Simulation summary

Compound, Case, Theory, Smaller of the two carbon normal-mode frequencies transverse to the reaction path with the host immobilized [cm^-1], "C vibrational frequency (higher of two transverse modes, frozen lattice) [cm^-1]"
transition state for inward diffusion of C at CoSi₂(110) with mixed Co/Si termination, "θ_C = 1.2 atoms/nm², between the lowest energy minima in the depth ranges 0–2.15 Å and 2.15–4.3 Å", rev-vdW-DF2, 470, 589